Q: What does r2SCAN meta-GGA give for an O atom (bonded to 2 In and 2 Zn; 3.92 Å from the defect) at an O vacancy with one H 3.8 Å away (charge -1; as H on metal; the missing O was bonded to 1 In, 1 Ga and 2 Zn; the metals nearest to the vacant site are Zn at 1.6 Å, In at 1.6 Å, Zn at 2.1 Å, Zn at 2.4 Å and Ga at 2.9 Å) in a-InGaZnO (In:Ga:Zn = 1:1:4) (remark: not checked against measurements; a learned potential made the glass; it may ionize in a larger cell; metals trap two of the electrons, and in HSE06 such forms are almost never as stable as charge +1; without the cell's charged background, about 0.2 eV higher per unit of positive charge; with the core hole its sign may differ)?
A: The initial-state ΔBE(O 1s) vs. the O mean in the defect-free film is -0.37 eV and the initial-state O 1s core-level binding energy shift relative to the same atom in the defect-free structure is -0.01 eV.

Q: What does r2SCAN meta-GGA give for an O atom (bonded to 1 In, 1 Ga and 1 Zn; to 2 In, 1 Ga and 1 Zn without the defect; 2.88 Å from the defect) at an O vacancy holding two H (charge 0; as two H on metals; the missing O was bonded to 2 Ga and 1 Zn; nearest metals Ga at 1.6 Å, Ga at 2.1 Å, Zn at 2.1 Å, Ga at 3.2 Å and In at 3.5 Å) in amorphous In-Ga-Zn oxide (In:Ga:Zn = 10:1:1) (remark: not checked against measurements; a learned potential made the glass; includes a lasting rearrangement of the glass; with the core hole its sign may differ)?
A: The initial-state ΔBE(O 1s) vs. the O mean in the defect-free film is -0.59 eV and the initial-state O 1s core-level binding energy shift relative to the same atom in the defect-free structure is -0.52 eV.

Q: What does r2SCAN meta-GGA give for an O atom (bonded to 2 Ga and 1 Zn; 3.00 Å from the defect) at an O vacancy with one H 4.1 Å away (charge -1; as H on metal; the missing O was bonded to 2 Ga and 1 Zn; the metals nearest to the vacant site are Zn at 1.3 Å, Ga at 1.4 Å, Ga at 2.5 Å, Ga at 3.3 Å and Ga at 3.7 Å) in amorphous Ga-Zn oxide (Ga:Zn = 2:1) (remark: not checked against measurements; a learned potential made the glass; metals trap two of the electrons; includes a lasting rearrangement of the glass; without the cell's charged background, about 0.2 eV higher per unit of positive charge; with the core hole its sign may differ)?
A: The initial-state ΔBE(O 1s) vs. the O mean in the defect-free film is -0.04 eV and the initial-state O 1s core-level binding energy shift relative to the same atom in the defect-free structure is -0.03 eV.

Task: estimate the r2SCAN meta-GGA result for an O atom (bonded to 1 In, 1 Ga and 2 Zn; 3.35 Å from the defect) at an O vacancy (charge 0; the missing O was bonded to 1 In, 1 Ga and 1 Zn; nearest metals Ga at 1.6 Å, Zn at 1.6 Å, In at 1.9 Å, Ga at 3.5 Å and Ga at 3.6 Å) in amorphous InGaZnO4 (cooled at 3 K/ps) (remark: not checked against measurements; a learned potential made the glass; with the core hole its sign may differ).
Answer: initial-state ΔBE(O 1s) vs. the O mean in the defect-free film -0.26 eV and initial-state O 1s core-level binding energy shift relative to the same atom in the defect-free structure 0.01 eV

Q: What does r2SCAN meta-GGA give for an O atom (bonded to 1 Ga and 2 Zn; 2.75 Å from the defect) at an O vacancy with one H 2.5 Å away (charge -1; as H on metal; the missing O was bonded to 1 Ga and 2 Zn; the metals nearest to the vacant site are Zn at 1.3 Å, Ga at 1.7 Å, Ga at 2.8 Å, Zn at 2.9 Å and Zn at 3.4 Å) in a-InGaZnO (In:Ga:Zn = 1:3:6) (remark: not checked against measurements; a learned potential made the glass; metals trap two of the electrons, and in HSE06 such forms are almost never as stable as charge +1; without the cell's charged background, about 0.2 eV higher per unit of positive charge; with the core hole its sign may differ)?
A: The initial-state ΔBE(O 1s) vs. the O mean in the defect-free film is -0.52 eV and the initial-state O 1s core-level binding energy shift relative to the same atom in the defect-free structure is -0.36 eV.

Q: What does r2SCAN meta-GGA give for an O atom (bonded to 2 Ga and 1 Zn; 3.02 Å from the defect) at an O vacancy holding one H (charge +1; as H on metal; the missing O was bonded to 2 Ga and 1 Zn; nearest metals Ga at 1.8 Å, Zn at 2.2 Å, Ga at 2.9 Å, Zn at 3.1 Å and Zn at 3.2 Å) in amorphous In-Ga-Zn oxide (In:Ga:Zn = 1:1:2) (remark: not checked against measurements; a learned potential made the glass; includes a lasting rearrangement of the glass; without the cell's charged background, about 0.2 eV higher per unit of positive charge; with the core hole its sign may differ)?
A: The initial-state ΔBE(O 1s) vs. the O mean in the defect-free film is 0.17 eV and the initial-state O 1s core-level binding energy shift relative to the same atom in the defect-free structure is -0.04 eV.

Task: estimate the r2SCAN meta-GGA result for an O atom (bonded to 3 In and 1 Ga; 3.74 Å from the defect) at interstitial H (charge -1; as H on metal; nearest metals Ga at 1.5 Å, Ga at 1.9 Å, Ga at 2.8 Å, In at 3.0 Å and Ga at 3.1 Å) in non-crystalline In-Ga oxide of metal composition In:Ga = 1:2 (remark: not checked against measurements; a learned potential made the glass; usually not the lowest form at this charge; without the cell's charged background, about 0.2 eV higher per unit of positive charge; with the core hole its sign may differ).
Answer: initial-state ΔBE(O 1s) vs. the O mean in the defect-free film -0.22 eV and initial-state O 1s core-level binding energy shift relative to the same atom in the defect-free structure -0.08 eV

Q: What does r2SCAN meta-GGA give for an O atom (bonded to 2 In and 3 Zn; 3.95 Å from the defect) at interstitial H (charge +1; as a hydroxyl; nearest metals Zn at 2.4 Å, Zn at 2.5 Å, Zn at 2.5 Å, In at 2.6 Å and Zn at 2.6 Å) in non-crystalline In-Zn oxide of metal composition In:Zn = 1:2 (remark: not checked against measurements; a learned potential made the glass; without the cell's charged background, about 0.2 eV higher per unit of positive charge; with the core hole its sign may differ)?
A: The initial-state ΔBE(O 1s) vs. the O mean in the defect-free film is 0.05 eV and the initial-state O 1s core-level binding energy shift relative to the same atom in the defect-free structure is 0.13 eV.

Q: What does r2SCAN meta-GGA give for an O atom (bonded to 1 In and 3 Zn; 3.56 Å from the defect) at interstitial H (charge -1; as H on metal; nearest metals Ga at 1.6 Å, Zn at 2.2 Å, Zn at 2.6 Å, Ga at 3.1 Å and Ga at 3.2 Å) in amorphous In-Ga-Zn oxide (In:Ga:Zn = 1:2:1) (remark: not checked against measurements; a learned potential made the glass; usually not the lowest form at this charge; includes a lasting rearrangement of the glass; without the cell's charged background, about 0.2 eV higher per unit of positive charge; with the core hole its sign may differ)?
A: The initial-state ΔBE(O 1s) vs. the O mean in the defect-free film is -0.45 eV and the initial-state O 1s core-level binding energy shift relative to the same atom in the defect-free structure is -0.08 eV.

Q: What does r2SCAN meta-GGA give for an O atom (bonded to 3 In and 1 Ga; 2.61 Å from the defect) at an O vacancy holding one H (charge -1; as H on metal; the missing O was bonded to 3 In and 1 Zn; nearest metals In at 1.8 Å, In at 2.1 Å, Zn at 2.2 Å, In at 2.3 Å and Ga at 3.2 Å) in a-InGaZnO (In:Ga:Zn = 2:1:1) (remark: not checked against measurements; a learned potential made the glass; it may ionize in a larger cell; metals trap two of the electrons, and in HSE06 such forms are almost never as stable as charge +1; without the cell's charged background, about 0.2 eV higher per unit of positive charge; with the core hole its sign may differ)?
A: The initial-state ΔBE(O 1s) vs. the O mean in the defect-free film is -0.17 eV and the initial-state O 1s core-level binding energy shift relative to the same atom in the defect-free structure is -0.07 eV.

Task: estimate the r2SCAN meta-GGA result for an O atom (bonded to 4 In; 3.19 Å from the defect) at an O vacancy holding one H (charge +1; as H on metal; the missing O was bonded to 3 In; nearest metals In at 2.2 Å, In at 2.5 Å, In at 2.6 Å, In at 2.8 Å and Ga at 3.0 Å) in non-crystalline In-Ga oxide of metal composition In:Ga = 3:1 (remark: not checked against measurements; a learned potential made the glass; without the cell's charged background, about 0.2 eV higher per unit of positive charge; with the core hole its sign may differ).
Answer: initial-state ΔBE(O 1s) vs. the O mean in the defect-free film -0.60 eV and initial-state O 1s core-level binding energy shift relative to the same atom in the defect-free structure -0.06 eV

Task: estimate the r2SCAN meta-GGA result for an O atom (bonded to 2 In and 2 Zn; 3.46 Å from the defect) at an O vacancy with one H 3.3 Å away (charge -1; as H on metal; the missing O was bonded to 2 In and 2 Zn; the metals nearest to the vacant site are In at 1.6 Å, Zn at 1.8 Å, Zn at 2.0 Å, Zn at 2.3 Å and Zn at 3.6 Å) in a-InGaZnO (In:Ga:Zn = 5:1:6) (remark: not checked against measurements; a learned potential made the glass; it may ionize in a larger cell; metals trap two of the electrons, and in HSE06 such forms are almost never as stable as charge +1; without the cell's charged background, about 0.2 eV higher per unit of positive charge; with the core hole its sign may differ).
Answer: initial-state ΔBE(O 1s) vs. the O mean in the defect-free film -0.23 eV and initial-state O 1s core-level binding energy shift relative to the same atom in the defect-free structure -0.25 eV

Task: estimate the r2SCAN meta-GGA result for an O atom (bonded to 1 In and 3 Zn; 3.86 Å from the defect) at an O vacancy holding one H (charge +1; as H on metal; the missing O was bonded to 3 In and 1 Zn; nearest metals In at 2.0 Å, In at 2.3 Å, Zn at 2.6 Å, In at 2.7 Å and In at 3.6 Å) in non-crystalline In-Zn oxide of metal composition In:Zn = 1:3 (remark: not checked against measurements; a learned potential made the glass; without the cell's charged background, about 0.2 eV higher per unit of positive charge; with the core hole its sign may differ).
Answer: initial-state ΔBE(O 1s) vs. the O mean in the defect-free film -0.06 eV and initial-state O 1s core-level binding energy shift relative to the same atom in the defect-free structure 0.05 eV

Task: estimate the r2SCAN meta-GGA result for an O atom (bonded to 3 In and 1 Zn; 3.01 Å from the defect) at an O vacancy (charge +2; the missing O was bonded to 2 In and 1 Zn; nearest metals Zn at 2.3 Å, In at 2.5 Å, In at 2.9 Å, Zn at 3.2 Å and In at 3.2 Å) in non-crystalline In-Zn oxide of metal composition In:Zn = 5:1 (remark: not checked against measurements; a learned potential made the glass; without the cell's charged background, about 0.2 eV higher per unit of positive charge; with the core hole its sign may differ).
Answer: initial-state ΔBE(O 1s) vs. the O mean in the defect-free film 0.61 eV and initial-state O 1s core-level binding energy shift relative to the same atom in the defect-free structure 0.26 eV

Q: What does r2SCAN meta-GGA give for an O atom (bonded to 2 Ga and 1 Zn; 2.91 Å from the defect) at an O vacancy (charge +2; the missing O was bonded to 3 Ga; nearest metals Ga at 1.8 Å, Ga at 2.2 Å, Ga at 2.5 Å, Zn at 2.9 Å and Zn at 3.8 Å) in non-crystalline Ga-Zn oxide of metal composition Ga:Zn = 1:1 (remark: not checked against measurements; a learned potential made the glass; includes a lasting rearrangement of the glass; without the cell's charged background, about 0.2 eV higher per unit of positive charge; with the core hole its sign may differ)?
A: The initial-state ΔBE(O 1s) vs. the O mean in the defect-free film is 0.15 eV and the initial-state O 1s core-level binding energy shift relative to the same atom in the defect-free structure is 0.06 eV.

Q: What does r2SCAN meta-GGA give for an O atom (bonded to 2 In, 1 Ga and 1 Zn; 3.41 Å from the defect) at two interstitial H from a split H2 (charge 0; as one H on metal and a hydroxyl; the metals nearest to either H are Zn at 1.6 Å, Zn at 1.9 Å, Ga at 2.3 Å, Zn at 2.5 Å and In at 2.7 Å) in a-InGaZnO (In:Ga:Zn = 3:1:2) (remark: not checked against measurements; a learned potential made the glass; includes a lasting rearrangement of the glass; with the core hole its sign may differ)?
A: The initial-state ΔBE(O 1s) vs. the O mean in the defect-free film is -0.18 eV and the initial-state O 1s core-level binding energy shift relative to the same atom in the defect-free structure is -0.28 eV.

Task: estimate the r2SCAN meta-GGA result for an O atom (bonded to 3 Ga; 2.72 Å from the defect) at an O vacancy (charge 0; the missing O was bonded to 3 Ga; nearest metals Ga at 1.5 Å, Ga at 1.7 Å, Ga at 2.9 Å, Ga at 3.0 Å and Zn at 3.5 Å) in non-crystalline Ga-Zn oxide of metal composition Ga:Zn = 5:1 (remark: not checked against measurements; a learned potential made the glass; with the core hole its sign may differ).
Answer: initial-state ΔBE(O 1s) vs. the O mean in the defect-free film 0.59 eV and initial-state O 1s core-level binding energy shift relative to the same atom in the defect-free structure 0.27 eV

Task: estimate the r2SCAN meta-GGA result for an O atom (bonded to 2 In and 1 Ga; to 2 In, 1 Ga and 1 Zn without the defect; 2.80 Å from the defect) at an O vacancy holding one H (charge +1; as H on metal; the missing O was bonded to 1 Ga and 3 Zn; nearest metals Zn at 2.0 Å, Zn at 2.2 Å, Ga at 2.3 Å, Zn at 2.7 Å and Zn at 3.3 Å) in a-InGaZnO (In:Ga:Zn = 2:1:2) (remark: not checked against measurements; a learned potential made the glass; without the cell's charged background, about 0.2 eV higher per unit of positive charge; with the core hole its sign may differ).
Answer: initial-state ΔBE(O 1s) vs. the O mean in the defect-free film -0.67 eV and initial-state O 1s core-level binding energy shift relative to the same atom in the defect-free structure -0.03 eV

Task: estimate the r2SCAN meta-GGA result for an O atom (bonded to 1 In, 1 Ga and 1 Zn; 2.13 Å from the defect) at an O vacancy holding two H (charge +2; as one H on metal and a hydroxyl; the missing O was bonded to 2 In and 1 Ga; nearest metals Ga at 1.8 Å, In at 2.1 Å, In at 2.5 Å, Ga at 2.9 Å and Zn at 3.1 Å) in a-InGaZnO (In:Ga:Zn = 2:3:1) (remark: not checked against measurements; a learned potential made the glass; without the cell's charged background, about 0.2 eV higher per unit of positive charge; with the core hole its sign may differ).
Answer: initial-state ΔBE(O 1s) vs. the O mean in the defect-free film 0.09 eV and initial-state O 1s core-level binding energy shift relative to the same atom in the defect-free structure 0.15 eV

Task: estimate the r2SCAN meta-GGA result for an O atom (bonded to 2 In and 2 Zn; 2.73 Å from the defect) at interstitial H (charge +1; as a hydroxyl; nearest metals In at 2.6 Å, In at 2.7 Å, In at 2.8 Å, In at 2.9 Å and In at 3.0 Å) in non-crystalline In-Zn oxide of metal composition In:Zn = 2:1 (remark: not checked against measurements; a learned potential made the glass; without the cell's charged background, about 0.2 eV higher per unit of positive charge; with the core hole its sign may differ).
Answer: initial-state ΔBE(O 1s) vs. the O mean in the defect-free film -0.15 eV and initial-state O 1s core-level binding energy shift relative to the same atom in the defect-free structure -0.02 eV

Task: estimate the r2SCAN meta-GGA result for an O atom (bonded to 4 In; 3.28 Å from the defect) at interstitial H (charge -1; as a hydroxyl; nearest metals In at 2.6 Å, In at 2.7 Å, In at 2.9 Å, In at 3.2 Å and In at 3.2 Å) in amorphous In2O3 (remark: not checked against measurements; a learned potential made the glass; metals trap two of the electrons, and in HSE06 such forms are almost never as stable as charge +1; includes a lasting rearrangement of the glass; without the cell's charged background, about 0.2 eV higher per unit of positive charge; with the core hole its sign may differ).
Answer: initial-state ΔBE(O 1s) vs. the O mean in the defect-free film 0.22 eV and initial-state O 1s core-level binding energy shift relative to the same atom in the defect-free structure 0.23 eV

Q: What does r2SCAN meta-GGA give for an O atom (bonded to 2 In and 2 Zn; 2.71 Å from the defect) at an O vacancy with one H 3.7 Å away (charge +1; as H on metal; the missing O was bonded to 3 In and 2 Zn; the metals nearest to the vacant site are Zn at 2.2 Å, In at 2.2 Å, In at 2.3 Å, In at 2.5 Å and Zn at 2.5 Å) in amorphous In-Ga-Zn oxide (In:Ga:Zn = 2:1:3) (remark: not checked against measurements; a learned potential made the glass; without the cell's charged background, about 0.2 eV higher per unit of positive charge; with the core hole its sign may differ)?
A: The initial-state ΔBE(O 1s) vs. the O mean in the defect-free film is -0.34 eV and the initial-state O 1s core-level binding energy shift relative to the same atom in the defect-free structure is 0.01 eV.

Q: What does r2SCAN meta-GGA give for an O atom (bonded to 1 In and 2 Ga; 3.16 Å from the defect) at an O vacancy holding one H (charge -1; as H on metal; the missing O was bonded to 3 Ga; nearest metals Ga at 1.9 Å, Ga at 2.1 Å, Ga at 2.2 Å, Ga at 3.2 Å and Ga at 3.3 Å) in amorphous In-Ga oxide (In:Ga = 1:5) (remark: not checked against measurements; a learned potential made the glass; metals trap two of the electrons, and in HSE06 such forms are almost never as stable as charge +1; without the cell's charged background, about 0.2 eV higher per unit of positive charge; with the core hole its sign may differ)?
A: The initial-state ΔBE(O 1s) vs. the O mean in the defect-free film is -0.76 eV and the initial-state O 1s core-level binding energy shift relative to the same atom in the defect-free structure is 0.09 eV.

Q: What does r2SCAN meta-GGA give for an O atom (bonded to 4 In; 3.57 Å from the defect) at an O vacancy holding one H (charge +1; as H on metal; the missing O was bonded to 2 In and 2 Ga; nearest metals Ga at 1.8 Å, In at 2.2 Å, Ga at 2.3 Å, In at 2.4 Å and Ga at 3.4 Å) in amorphous In-Ga oxide (In:Ga = 2:1) (remark: not checked against measurements; a learned potential made the glass; the structure isn't a minimum in HSE06; without the cell's charged background, about 0.2 eV higher per unit of positive charge; with the core hole its sign may differ)?
A: The initial-state ΔBE(O 1s) vs. the O mean in the defect-free film is 0.45 eV and the initial-state O 1s core-level binding energy shift relative to the same atom in the defect-free structure is 0.09 eV.